Within r2SCAN ΔSCF on r2SCAN+rVV10 geometries, a surface Hf atom (bonded to 6 O; 0.9 Å below the adsorbate-free surface's top heavy atom) beside intact adsorbed Ru(EtCp)2 on bare monoclinic HfO2(001) (coverage 0.95 per nm²) (remark: its lab check passed, but had no case like this; the surface is metastable, as it has a lower form; partly dissociated, with a bond stretched by over 18%; a bond of the surface opens; less sure, as electrons probably drifted into a level that the hole pulls down; less sure for a transition metal in a compound) is found to have a core-level Hf 4f7/2 binding-energy shift (relative to the substrate's own line) of -0.15 eV and a final-state (screening) part of the Hf 4f7/2 shift (relative to the substrate's own line) of -0.04 eV.
An O atom (of a hydroxyl; neighbours Zn at 2.02 Å (which has 4 O), In at 2.19 Å (6 O), In at 2.25 Å (6 O); H at 1.017 Å; 1.02 Å from the defect) at interstitial H (charge +1; as a hydroxyl; nearest metals Ga at 2.5 Å, In at 2.6 Å, Zn at 2.7 Å, In at 2.8 Å and Ga at 2.8 Å) in amorphous In-Ga-Zn oxide (In:Ga:Zn = 2:3:1) was studied in r2SCAN with half a core hole (remark: such values missed their lab check; a learned potential made the glass), where its shift of the onset of the O K-edge absorption (relative to the same atom without the defect) equals 1.64 eV and its shift of the centroid of the O K-edge absorption (relative to the same atom without the defect) equals 1.81 eV.
Within HSE, substitutional Re on the As site (Re_As) in monoclinic arsenic triselenide in No. 14 (on the 4e site with 3 Se neighbours at a mean 2.43 Å, with the pure elements as reservoirs) (remark: a lower state may be missing; a hybrid suits this metal reservoir poorly; not checked against measurements) is found to have a formation energy with Fermi level in mid gap of 1.96 eV, a most stable charge with Fermi level in mid gap of 0.00 e, a formation energy with Fermi level at valence band top (charge +2) of 0.96 eV, a formation energy with Fermi level at valence band top (charge +1) of 1.20 eV, a formation energy with Fermi level at valence band top (charge 0) of 1.96 eV and a formation energy with Fermi level at valence band top (charge -1) of 3.27 eV.
Te on Si's site at the perfect 60° dislocation in Si in Fd-3m (Burgers vector 1/2⟨110⟩, line along ⟨110⟩, glide plane (111), core structure: glide set, with a 5/7 ring and its core atoms paired along the line, one defect per 15.4 Å of line) was studied in r²SCAN (remark: not checked against measurements), where its transition level above the bulk valence band (+2/+1, in the bulk) equals 0.42 eV and its transition level above the bulk valence band (+1/0, in the bulk) equals 0.67 eV.
Within r2SCAN + T-matrix and Boltzmann transport, substitutional Mo on the In site (Mo_In) in InN (indium nitride) (charge +3, no free-carrier scattering, 1e20 defects/cm³) (remark: this method missed its lab check on dopants that give free carriers; the defect's scattering is probably a little low; the change in the bonds probably reaches beyond the atoms calculated) is found to have a mean phonon-defect scattering rate from the force-constant change alone (0.5 THz) of 0.021 ns⁻¹, a mean phonon-defect scattering rate from the force-constant change alone (1 THz) of 0.37 ns⁻¹, a mean phonon-defect scattering rate from the force-constant change alone (1.5 THz) of 2.3 ns⁻¹, a mean phonon-defect scattering rate from the force-constant change alone (2 THz) of 9.2 ns⁻¹, a mean phonon-defect scattering rate from the force-constant change alone (3 THz) of 66 ns⁻¹ and a mean phonon-defect scattering rate from the force-constant change alone (4 THz) of 85 ns⁻¹.
Within HSE06-D3(BJ)//r2SCAN+rVV10, the reaction B-O-H* + ZnEt2 → B-O-ZnEt* + C2H6 (next cycle's ligand exchange; following O-H* + BCl3 → O-BCl2* + HCl and then O-BCl2* + H2O → O-BCl(OH)* + HCl and then O-BCl(OH)* + H2O → O-B(OH)2* + HCl; the grafted B is bonded to one O of the surface) on SiO2(101) (α-cristobalite, 4.9 single silanols/nm²) (1.63 nm² cell) (remark: not checked against measurements) is found to have an adsorption energy before reaction (negative if bound) of -0.72 eV, a reaction energy (from the separated reactants to the separated products) of -1.47 eV, a reaction energy (from the separated reactants to the separated products, at the best site found) of -1.57 eV, a reaction energy (from the separated reactants to the adsorbed products, before desorption) of -1.64 eV and a desorption energy of the gaseous product of 0.16 eV.
Within r2SCAN-D4/SMD//B3LYP-D4, H3PO4-induced splitting of SiF3-OSiH3 (SiO2 model cluster) at its Si–O bond with H3O⁺ as co-reactant under aqueous conditions (3 further explicit waters, etchant at 1 mol/L, its parts already together, associative path) (remark: this method missed its lab check) is found to have a Gibbs energy of the reactant complex relative to the separated reactants (25 °C) of 32.2 kJ/mol, a Gibbs energy of the first transition state relative to the separated reactants (Si-O forms, 25 °C) of 43.2 kJ/mol, a Gibbs energy of the first intermediate relative to the separated reactants (adduct, 25 °C) of 23.6 kJ/mol, a Gibbs energy of the second transition state relative to the separated reactants (H transfer, 25 °C) of 37.6 kJ/mol, a Gibbs energy of the second intermediate relative to the separated reactants (adduct, 25 °C) of 37.8 kJ/mol and a Gibbs energy of the product complex relative to the separated reactants (25 °C) of 35.2 kJ/mol.
Within HSE, interstitial Al in ZrSiO4 in I41/amd (in the lowest form on its migration path) (remark: not checked against measurements) is found to have a relaxation volume (charge +3, Fermi level at the valence band top) of 8.9 Å³ and a relaxation volume (charge +3, Fermi level at the conduction band bottom) of 22.2 Å³.
Within HSE06 ΔSCF on r2SCAN geometries, an In atom (neighbours O at 2.16, 2.20, 2.23, 2.27 and 2.29 Å; H at 1.84 Å; nearest metal Ga at 3.13 Å; 1.84 Å from the defect) at interstitial H (charge -1; as H on metal; nearest metals In at 1.8 Å, In at 1.9 Å, Ga at 2.9 Å, Ga at 3.0 Å and Ga at 3.1 Å) in amorphous mixed oxide of indium, gallium and zinc in the atomic proportions 3:2:1 (remark: not checked against measurements; a learned potential made the glass; usually not the lowest form at this charge; includes a lasting rearrangement of the glass; without the cell's charged background, about 0.2 eV higher per unit of positive charge) is found to have a core-level In 3d binding-energy shift (relative to its element's mean in the defect-free film) of 0.25 eV.
an initially clean TiO2-ended tetragonal SrTiO3(001) slab in which 2.5 O nm⁻² have each been replaced by 2 Cl (1.21 nm² cell) was studied in r2SCAN+rVV10, where its number of broken back bonds in the cell equals 0.
A C atom (bonded to H, N and C; one of 2 alike) of intact adsorbed pyridine on hydroxylated α-Al2O3(0001), with 5.1 terminal OH and 5.1 bridging OH per nm² (coverage 0.73 per nm²) was studied in HSE06 ΔSCF on r2SCAN+rVV10 geometries (remark: a bond of the surface opens), where its core-level C 1s binding energy (from the vacuum level of the adsorbate-free surface, calibrated to one measured line) equals 292.24 eV.
one adsorbed Al atom on the bare (110) surface of GaAs was studied in transition-state theory on HSE06//r2SCAN+rVV10 with r2SCAN+rVV10's prefactor (remark: the same calculation in r2SCAN+rVV10 missed its lab check on barriers), where its rate per path of hopping in the second easiest direction (25 °C) equals 7.7 s⁻¹, its rate per path of hopping in the second easiest direction (100 °C) equals 1800 s⁻¹, its rate per path of hopping in the second easiest direction (250 °C) equals 890000 s⁻¹ and its rate per path of hopping in the second easiest direction (400 °C) equals 2.8e+07 s⁻¹.
Within RPBE, an isolated Cu atom adsorbed on Ru(0001) covered by two pseudomorphic Ag overlayers (remark: not checked against measurements; the search for paths was incomplete; a lower site may have been missed; the adatom is metastable, as it's lower once it enters or rearranges the surface; it may sink or react before it hops; the added element's arrangement is assumed) is found to have a barrier for exchange with a surface atom of 0.308 eV.
B on Si's site next to Ge on Si's site in beta-Si3N4 in P63/m (charge 0, spin 1/2, about Cs symmetry, nucleus: Si with 4 N at 1.72 to 1.74 Å, 3.5 Å from the atom with the most spin, mean of 2 alike) was studied in r2SCAN on HSE06 geometries, where its net spin on the atom (in its Voronoi cell) equals 0.000 electrons.
Within r2SCAN+rVV10, a Pca2_1 HfO2 (111) slab in vacuum (6 cation layers) (polar axis c, 1×2 cell, with 2 × (OH⁻ added on the positive face and H⁺ added on the negative face), doped with 1 Si for Hf per 90 Å² cell, dopants in the outermost cation layer at the polarization's negative face) (remark: not checked against measurements) is found to have a mean effective coordination number of Si of 4.0, a mean bond length of Si of 1.652 Å, a mean Bader charge of Si of 3.19 e and a mean change in the bond vectors far from the dopants of 0.00 Å.
Substitutional Pt on the Ti site (Pt_Ti) in rutile (titanium dioxide) (charge +2, spin 1, about C1 symmetry, nucleus: O with 3 Ti at 1.91 to 2.00 Å, 2.77 Å from the atom with the most spin, mean of 2 alike) was studied in HSE, where its principal ¹⁷O hyperfine value (smallest in size) equals 0.27 MHz, its principal ¹⁷O hyperfine value (middle in size) equals 0.32 MHz, its principal ¹⁷O hyperfine value (largest in size) equals -4.04 MHz and its core-polarization part of the isotropic ¹⁷O hyperfine coupling equals 1.14 MHz.